## ruthenium monoaluminide [Pm-3m], biaxial tension, ε<sub>xx</sub> = ε<sub>yy</sub>, σ<sub>zz</sub> = 0, z ⊥ (110)
RPBE results
remark: not checked against measurements; in r2SCAN an instability sets in before the peak
ideal biaxial tensile strength σ<sub>id</sub> (first peak in true stress): 20.9 GPa
biaxial ε<sub>eng</sub> at σ<sub>peak</sub>: 11.1 %

## gallia [C2/m], β-Ga2O3-type structure, b < c < a, β = 104°, equibiaxial tensile strain in the (010) plane, relaxed along the plane normal
PBEsol results
remark: not checked against measurements; in r2SCAN an instability sets in before the peak
ideal biaxial tensile strength σ<sub>id</sub> (first peak in true stress): 22.0 GPa
biaxial ε<sub>eng</sub> at σ<sub>peak</sub>: 9.5 %